Simulation summary

Within r2SCAN with HSE06 band edges, a Ba dopant on a Zr site (Ba_Zr) in t-zirconium oxide (in the growth that favours it most, with chemical potentials relative to the elements of -5.72 eV for Ba and -8.96 eV for Zr) (remark: not checked against measurements) is found to have a formation energy with Fermi level at valence band top (charge 0) of 4.84 eV, a formation energy with Fermi level at valence band top (charge -1) of 7.06 eV, a formation energy with Fermi level at valence band top (charge -2) of 8.28 eV and a formation energy with Fermi level in mid gap of 2.57 eV.

the reaction Rh(EtCp)* → Rh* + (EtCp)* on Rh(111) was studied in RPBE//rev-vdW-DF2 (remark: this method puts whole depositions too far uphill), where its reaction energy (each species adsorbed separately) equals 0.88 eV.

Within optB86b-vdW on r2SCAN geometries, Si diffusion by exchange with a vacancy in molybdenum mononitride (space group No. 62) (on Mo's site, paired with a vacancy of Mo, axes b < c < a) (remark: the same calculation in r2SCAN missed its lab check; the perfect host can distort, which makes this less sure; a structure wasn't relaxed in its final electronic state; may not be converged with the cell's size) is found to have an activation energy of diffusion at a fixed vacancy concentration of 2.17 eV.

Within ωB97X-D3(BJ), the reactant adduct in the vapor-phase protolysis step NbBr5 + N2H4 → Nb(NH2NH)Br4 + HBr (singlet) is found to have a Nb-Br distance (bond that the reaction breaks) of 2.47 Å, a Nb-Br Mayer bond order (bond that the reaction breaks) of 1.12, a H-N distance (bond that the reaction breaks) of 1.02 Å, a H-N Mayer bond order (bond that the reaction breaks) of 0.98, a Nb-N distance (bond that the reaction forms) of 2.35 Å and a Nb-N Mayer bond order (bond that the reaction forms) of 0.54.

Within r2SCAN+rVV10//rev-vdW-DF2, the reaction ScI3* + H* → ScI2* + HI* on Sc/Si-terminated ScSi(010) (axes c < a < b) (remark: the same calculation in rev-vdW-DF2 missed its lab check; close to its periodic image, so may depend on the cell's size; no saddle, and the path may rise further; the top lies below the separated reactants or products) is found to have an energy of the proposed path's top above the separately adsorbed reactants of 2.77 eV.

The H–N complex (H_i–N_O) in monoclinic hafnium dioxide (space group No. 14) (on the O site with 3 Hf neighbours at a mean 2.08 Å, net spin 0 μB at charge +2 and 1 μB at charge +1) was studied in r2SCAN (remark: one charge is never the lowest (negative U)), where its mass-weighted displacement ΔQ between the charge states (+2/+1) equals 4.59 amu^½ Å and its largest displacement of an atom between the charge states (+2/+1) equals 0.61 Å.

An O atom (bonded to 3 In; 2.73 Å from the defect) at an O vacancy holding one H (charge -1; as H on metal; the missing O was bonded to 2 In, 1 Ga and 1 Zn; nearest metals Ga at 1.9 Å, Zn at 1.9 Å, In at 2.1 Å, In at 2.3 Å and In at 3.7 Å) in amorphous In-Ga-Zn oxide (In:Ga:Zn = 3:1:2) was studied in HSE06 on r2SCAN geometries (remark: such values missed their lab check; a learned potential made the glass; metals trap two of the electrons, and in HSE06 such forms are almost never as stable as charge +1), where its quadrupole coupling C_Q of ¹⁷O equals 5.21 MHz.

the reaction Al(Me-amd)Cl2* → AlCl2* + Me-amd* on Al/Co-terminated CoAl(110) (Me-amd: N,N'-dimethylacetamidinate) was studied in harmonic transition-state theory on r2SCAN+rVV10//rev-vdW-DF2 (remark: the same calculation in rev-vdW-DF2 missed its lab check on barriers; the slab's lower magnetic state isn't used), where its log10 of the forward rate constant in s⁻¹ (200 °C) equals 9.7, its log10 of the forward rate constant in s⁻¹ (300 °C) equals 10.3, its log10 of the forward rate constant in s⁻¹ (400 °C) equals 10.7, its log10 of the backward rate constant in s⁻¹ (300 °C, per site at unit coverages) equals 9.8 and its log10 of the reaction probability per collision from the gas (300 °C) equals 0.0.

Within binary-encounter-Bethe (BEB) theory on Hartree-Fock orbitals with an ωB97M-V threshold, gaseous SiMe(OMe)2 (name: dimethoxo(methyl)silicon) (remark: not checked against measurements) is found to have an electron-impact ionization rate coefficient (Maxwellian electrons, kT = 2 eV) of 5.1e-16 m³/s, an electron-impact ionization rate coefficient (Maxwellian electrons, kT = 3 eV) of 3e-15 m³/s, an electron-impact ionization rate coefficient (Maxwellian electrons, kT = 5 eV) of 1.7e-14 m³/s and an electron-impact ionization rate coefficient (Maxwellian electrons, kT = 10 eV) of 9.1e-14 m³/s.

Within CCSD(T)//PBE0-D3(BJ), the gas-phase reaction Fe(C2Me2)(CO)4 → Fe(C2Me2)(CO)3 + CO (C2Me2: 2-butyne) (remark: a large T1 diagnostic) is found to have a bond dissociation enthalpy at 298 K of 70.3 kJ/mol.

Within r2SCAN with semicore states, an O atom (bonded to 2 In, 1 Ga and 1 Zn at 1.87 to 2.35 Å) in amorphous In-Ga-Zn-O (In:Ga:Zn = 2:1:2) (defect-free, quenched sample 4) (remark: such values missed their lab check; a learned potential made the glass) is found to have a quadrupole coupling C_Q of ¹⁷O of -3.41 MHz.

Within rev-vdW-DF2, OH-covered Si-terminated Mo5Si3(110) (1.01 nm² cell) (remark: not checked against measurements) is found to have a mean formation energy per adsorbate (1.0 per nm², against H2O(g) and H2(g)) of -1.00 eV, a mean formation energy per adsorbate (4.0 per nm², against H2O(g) and H2(g)) of -0.94 eV, a mean formation energy per adsorbate (6.0 per nm², against H2O(g) and H2(g)) of -0.92 eV, a mean formation energy per adsorbate (8.0 per nm², against H2O(g) and H2(g)) of -0.92 eV, a mean formation energy per adsorbate (9.9 per nm², against H2O(g) and H2(g)) of -0.92 eV and a mean formation energy per adsorbate (11.9 per nm², against H2O(g) and H2(g)) of -0.89 eV.